DFT results

According to r²SCAN, MgTiFe4 (F-43m, cubic) (remark: doubtful) has a DOS within ~0.4 eV of E_F of 0.793 states/eV per atom, a spin polarization around the Fermi energy of -48.71 % and a largest local magnetic moment (spin contribution) of 2.521 Bohr magnetons.
According to GGA-PBEsol, anti-ThCr2Si2-type La2BiO2 has a DOS within ~0.4 eV of E_F of 0.171 states/eV per atom.
At the r²SCAN level, Ba8Rh3Ag (R-3m, rhombohedral) shows a DOS within ~0.4 eV of E_F of 0.617 states/eV per atom.
At the r²SCAN level, MgYZn4 (P6/mmm, hexagonal) shows a DOS within ~0.4 eV of E_F of 0.445 states/eV per atom.
At the HISS level, Sc2SbBi (Pbcm, orthorhombic) shows a DOS within ~0.4 eV of E_F of 0.128 states/eV per atom.
According to LDA, a V(Mg)⁰ center in MgY3C (Pm-3m, cubic) (cell size N_atoms = 40) has a DOS within ~0.4 eV of E_F of 0.976 states/eV per atom.
According to HSE, Cd substituting for Al (7-fold site) in SrY2Ag2Al7 (R-3m) (1 in 28) has a DOS within ~0.4 eV of E_F of 0.336 states/eV per atom.
At the HSE level, Ti3TaCo4Si4 (Pmm2) shows a DOS within ~0.4 eV of E_F of 0.443 states/eV per atom.
At the HISS level, a V(Ti)⁰ center in BaLaTi2O6 (P4/mmm, tetragonal) (cell size N_atoms = 30) shows a DOS within ~0.4 eV of E_F of 0.244 states/eV per atom.
According to MS1, a Ge(Sn)⁰ center in SnSi3CGe3 (Pmm2, orthorhombic) (cell size N_atoms = 32) has a DOS within ~0.4 eV of E_F of 0.102 states/eV per atom.
According to r²SCAN, Ni3Sb (Pm-3n, cubic) (remark: doubtful: the average over energy may be far from the value at the Fermi level itself, and can even change the other way) has a DOS within ~0.4 eV of E_F of 1.096 states/eV per atom.
At the rVV10 level, HfTa2Pt2S10 (P-1, triclinic) shows a DOS within ~0.4 eV of E_F of 0.316 states/eV per atom.
According to r2SCAN+D3(BJ), a Ti(Sn)⁰ center in Ti2Sn (I4/mmm, tetragonal) (cell size N_atoms = 27) has a DOS within ~0.4 eV of E_F of 0.927 states/eV per atom.
According to SG4, a Ga(Si) center in B2 FeSi (sublattice concentration 1/16) has a DOS within ~0.4 eV of E_F of 0.275 states/eV per atom.
At the r2SCAN+D3(BJ)-ATM level, Ag substituting for Mg (14-fold site) in Mg4Zn3 (P6/mmm) (1 in 24) shows a DOS within ~0.4 eV of E_F of 0.294 states/eV per atom.
At the r2SCAN+SOC level, Rh6Al2B (Fm-3m) shows a DOS within ~0.4 eV of E_F of 0.699 states/eV per atom.
At the r²SCAN level, a Nb(Ti) center (site 2 of 2) in HfZrTi2N4 (P4mm, tetragonal) (sublattice concentration 1/8) shows a DOS within ~0.4 eV of E_F of 0.380 states/eV per atom.
At the GGA-PBEsol level, Mn3Fe3Co5Si5 (R3m, rhombohedral) shows a DOS within ~0.4 eV of E_F of 0.540 states/eV per atom, a spin polarization around the Fermi energy of 76.36 % and a largest local magnetic moment (spin contribution) of 2.746 Bohr magnetons.
According to rev-vdW-DF2, a Sn(V) center in A15-type V3Ge (sublattice concentration 1/24) has a DOS within ~0.4 eV of E_F of 1.002 states/eV per atom.
At the GGA-PBEsol level, a Ge(Co)⁰ center in CoNbGe2 (P4/nmm, tetragonal) (cell size N_atoms = 32) shows a DOS within ~0.4 eV of E_F of 0.626 states/eV per atom, a spin polarization around the Fermi energy of -0.10 %, a net magnetic moment of the simulation cell (spin only) of 0.246 Bohr magnetons and a largest local magnetic moment (spin contribution) of 0.297 Bohr magnetons.
According to r²SCAN, MoPt2Si2Ge (Pmc21, orthorhombic) has a DOS within ~0.4 eV of E_F of 0.220 states/eV per atom.
According to r2SCAN+rVV10, Ni2InSnBi2 (P42/mcm, tetragonal) has a DOS within ~0.4 eV of E_F of 0.467 states/eV per atom and an enthalpy of mixing ΔH_mix from the P42/mcm end members Ni2InSn3 and Ni2InBi3 of 25.54 meV per atom.
According to r2SCAN+SOC, Sc2Ag3Ga2 (C2/m, monoclinic) has a DOS within ~0.4 eV of E_F of 0.512 states/eV per atom.
At the r²SCAN level, a W(Nb) center in Mg4ZrNb3N8 (R-3m, rhombohedral) (sublattice concentration 1/6) shows a DOS within ~0.4 eV of E_F of 0.289 states/eV per atom.
According to BEEF-vdW, As substituting for Ge in Hf2PdGe2 (P4/mbm) (1 in 12) has a DOS within ~0.4 eV of E_F of 0.410 states/eV per atom.
According to r2SCAN+SOC, a Ti(Nb)⁰ center (8-fold site) in Ti4Nb3Pd (Pmmm, orthorhombic) (cell size N_atoms = 32) has a DOS within ~0.4 eV of E_F of 1.334 states/eV per atom.
According to r²SCAN, a Ru(Ir) center (site 2 of 3) in Y2FeIr4P3 (C222, orthorhombic) (sublattice concentration 1/12) has a DOS within ~0.4 eV of E_F of 0.300 states/eV per atom, a spin polarization around the Fermi energy of -5.89 %, a net magnetic moment of the simulation cell (spin only) of 7.621 Bohr magnetons and a largest local magnetic moment (spin contribution) of 2.753 Bohr magnetons.
At the GGA-PBEsol level, a Zr(Nb) center (7-fold site) in Nb2B3 (Cmcm, orthorhombic) (x_Zr = 12.5%) shows a DOS within ~0.4 eV of E_F of 0.278 states/eV per atom.
According to GGA-PBEsol, a K(Sr) center in SrCa2YPt (P2/m, monoclinic) (sublattice concentration 1/6) has a DOS within ~0.4 eV of E_F of 0.764 states/eV per atom.
According to GGA-PBEsol, a B(i)⁰ center in HfZr4TiSi4 (P4/m, tetragonal) (cell size N_atoms = 30) has a DOS within ~0.4 eV of E_F of 0.652 states/eV per atom.
At the OFR2 level, La5B2N4O2 (P-1, triclinic) shows a DOS within ~0.4 eV of E_F of 0.254 states/eV per atom.
At the r²SCAN level, a Ta(Hf) center (6-fold site) in Hf3Ge2 (P4/mbm, tetragonal) (x_Ta = 4.17%) shows a DOS within ~0.4 eV of E_F of 0.581 states/eV per atom.